## α-cristobalite SiO2(101) with 4.9 single silanols per nm², reaction O-Ta(NMe2)4* → O-Ta(NMe2)2(NMeCH2)* + HNMe2 (hydrogen transfer between ligands; following O-H* + Ta(NMe2)5 → O-Ta(NMe2)4* + HNMe2; the grafted Ta is bonded to one O of the surface), 1.63 nm² cell
r2SCAN+rVV10 results
saddle-point distance R(H···N) of the bond formed in the reaction: 1.35 Å
saddle-point distance R(Ta···C) of the bond formed in the reaction: 2.41 Å
TS bond length of the scissile C-H bond: 1.44 Å
TS bond length of the scissile Ta-N bond: 2.24 Å
transition-state ν_imag (lower bound): 1433 1/cm